Computed values

Task: estimate the r²SCAN result for a Fe substitutional on Ru in RuCrTa6 (I4/mmm) (1 of 4 replaced).
Answer: electronic density of states near the Fermi level (within about 0.4 eV) 0.714 states/eV per atom

Q: What does HSE give for a Zn substitutional on Ag in AgZrHf (P4/nmm) (1 of 8 replaced) (remark: doubtful: it includes the strain energy of another functional's geometry)?
A: The ΔE_sub is -0.21 eV.

Q: What does LDA give for the (100) surface of Ba2GaSnAs (P21/m) (7.5 Å film)?
A: The vacuum work function is 2.68 eV.

Q: What does r²SCAN+D3(BJ)-ATM+SOC give for In4Pd5Hf (110) (P4/mmm) (9.4 Å thin film) (remark: doubtful: it includes the strain energy of another functional's geometry)?
A: The γ_surf is 1.18 J/m2.

Q: What does HSE give for a neutral Al antisite on the La site in Al8CoLa2 (P4/mmm) (33 atoms per supercell)?
A: The electronic density of states near the Fermi level (within about 0.4 eV) is 0.316 states/eV per atom.

Q: What does r²SCAN+D3(BJ)-ATM give for Pd substituting for Cu (site 2 of 2) in La2Cu3Ga (Fmmm) (16.7% Pd)?
A: The electronic density of states near the Fermi level (within about 0.4 eV) is 0.728 states/eV per atom.

Task: estimate the optPBE-vdW result for V3Mn2Co (P4/mmm).
Answer: computed bandgap energy 0.00 eV

Q: What does mBJ give for a neutral Si vacancy (site 5 of 6) in SnGe3Si6 (Cm) (30-atom cell)?
A: The computed energy separation between the highest filled and lowest empty states is 0.000 eV.

Task: estimate the GGA-PBEsol result for Au4Pd4Hf (001) (I4/mmm) (5.8 Å thin film).
Answer: vacuum work function 4.91 eV

Q: What does GGA-PBEsol give for chalcopyrite ZnSiSb2 (110) (8.5 Å thin film)?
A: The γ_surf is 0.63 J/m2.

Task: estimate the GGA-PBEsol result for a neutral N monovacancy in Sr2N2Cl (C2/c) (30 atoms per supercell).
Answer: electronic density of states near the Fermi level (within about 0.4 eV) 0.372 states/eV per atom

Task: estimate the HSE result for a neutral Si monovacancy in Y6Si2SbTe3 (P-1) (pure-element reservoirs, 36-atom supercell) (remark: doubtful: it includes the strain energy of another functional's geometry).
Answer: E_form 2.70 eV

Q: What does HSE give for the (010) surface of ZrTi2SiO8 (Cmmm) (9.7 Å film)?
A: The CBM depth below vacuum is 4.99 eV.

Q: What does vdW-DF-cx give for a Ta substitutional on Hf (9-fold site) in Ga3CuHf3 (C2/m) (1 of 18 replaced)?
A: The electronic density of states near the Fermi level (within about 0.4 eV) is 0.566 states/eV per atom.

Task: estimate the r²SCAN+SOC result for the neutral Te self-interstitial in AgPt2Te3 (P-3m1) (36 atoms per supercell) (remark: doubtful: a label or description may not fit the structure that was computed).
Answer: electronic density of states near the Fermi level (within about 0.4 eV) 0.266 states/eV per atom

Q: What does r²SCAN give for Zn2SrK2Se3S (Cm)?
A: The E_f is -1.39 eV per atom.